First-principles data

Q: What does hybrid DFT (HSE06) give for Li on Zn's site next to Zn on Ga's site in InGaZnO4 (P2/m) (Ga and Zn ordered in rows, charge +1, spin 3/2, about C1 symmetry, nucleus: Zn with 4 O at 1.94 to 1.98 Å, 6.26 Å from the atom with the most spin) (remark: the isotropic part lacks core polarization)?
A: The isotropic hyperfine coupling constant of ⁶⁷Zn is -8.73 MHz and the Zn-67 anisotropic HFCC A_dip (A∥ = A_iso + 2A_dip) is 1.04 MHz.

Q: What does hybrid DFT (HSE06) give for Tc on Zn's site in wurtzite ZnO (P63mc) (charge +2, spin 1/2, about Cs symmetry, nucleus: Zn with 4 O at 1.92 to 2.10 Å, 3.04 Å from the atom with the most spin, mean of 2 alike) (remark: the ground state is unsure; the isotropic part lacks core polarization)?
A: The isotropic hyperfine coupling constant of ⁶⁷Zn is 3.79 MHz and the Zn-67 anisotropic HFCC A_dip (A∥ = A_iso + 2A_dip) is 0.25 MHz.